CSnTa3 in No. 63 by r²SCAN -> shear modulus 67 GPa, Young's modulus 180 GPa
Ni2Ti5Zn4 in No. 139 by r²SCAN -> shear modulus 53 GPa, Young's modulus 140 GPa
C2La2N4O in No. 15 by r2SCAN+rVV10 -> shear modulus 40 GPa, Young's modulus 106 GPa
GaHf6N3 in P21/m by r²SCAN -> shear modulus 98 GPa, Young's modulus 247 GPa
As3Ni5Sr in No. 63 by r²SCAN -> shear modulus 57 GPa, Young's modulus 149 GPa
Bi4CdGa4S in No. 160 by r²SCAN -> shear modulus 23 GPa, Young's modulus 60 GPa
Cu5LaSn in No. 194 by r²SCAN -> shear modulus 48 GPa, Young's modulus 124 GPa
ordered InSb0.75P0.25 in No. 121 by r2SCAN+rVV10 -> shear modulus 25 GPa, Young's modulus 64 GPa
CaAg2Ge2 in I4/mmm by r²SCAN -> shear modulus 33 GPa, Young's modulus 86 GPa
CsGaSe2-mC16 in C2/c by r2SCAN+rVV10 -> shear modulus 8 GPa, Young's modulus 20 GPa
O9Pr3Re2 in No. 2 by r²SCAN -> shear modulus 68 GPa, Young's modulus 176 GPa
ErB2C2 in P4/mbm by r²SCAN -> shear modulus 135 GPa, Young's modulus 328 GPa
Ni2GaGe3 in C2221 by r²SCAN -> shear modulus 71 GPa, Young's modulus 180 GPa
P12Ru19Zr5 in No. 189 by r²SCAN -> shear modulus 94 GPa, Young's modulus 250 GPa
CsHgBrCl2 in P4/mmm by r²SCAN -> shear modulus 12 GPa, Young's modulus 32 GPa
Er2In3Tl3 in No. 47 by r2SCAN+rVV10 -> shear modulus 24 GPa, Young's modulus 65 GPa
BeCdSe2 in No. 33 by r2SCAN+rVV10 -> shear modulus 29 GPa, Young's modulus 75 GPa
TcFe5Al4 in P4/mmm by r²SCAN -> shear modulus 72 GPa, Young's modulus 181 GPa
MnGe2Se4 in R-3m by r2SCAN+rVV10 -> shear modulus 23 GPa, Young's modulus 58 GPa
AlCuOS in No. 129 by r²SCAN -> shear modulus 42 GPa, Young's modulus 113 GPa
TaCo3Ga2 in P-3m1 by r²SCAN -> shear modulus 96 GPa, Young's modulus 248 GPa
F12H12HfIrO4 in No. 2 by r2SCAN+rVV10 -> shear modulus 10 GPa, Young's modulus 25 GPa
O4SrTb2 in No. 62 by r²SCAN -> shear modulus 66 GPa, Young's modulus 168 GPa
AgO6TaW in No. 46 by r²SCAN -> shear modulus 49 GPa, Young's modulus 128 GPa
Au2BaZn2 in No. 129 by r2SCAN+rVV10 -> shear modulus 15 GPa, Young's modulus 42 GPa
BaFe2La2O7 in No. 139 by r²SCAN -> shear modulus 77 GPa, Young's modulus 199 GPa
FeHLi3O8P2 in No. 2 by r2SCAN+U -> shear modulus 46 GPa, Young's modulus 117 GPa
half-Heusler PtSnZr by r2SCAN+rVV10 -> shear modulus 72 GPa, Young's modulus 186 GPa
tetradymite-type Hf2PTe2 by r2SCAN+D4 -> shear modulus 27 GPa, Young's modulus 66 GPa
epsilon-tantalum(III) nitride in No. 189 by r2SCAN+rVV10 -> shear modulus 203 GPa, Young's modulus 505 GPa; vs experiment: Young's modulus = 575.65 GPa (ε, 293 K)
Mo3O36ReSc17 in No. 1 by r²SCAN -> shear modulus 80 GPa, Young's modulus 211 GPa
CdPtSc in No. 189 by r²SCAN -> shear modulus 16 GPa, Young's modulus 46 GPa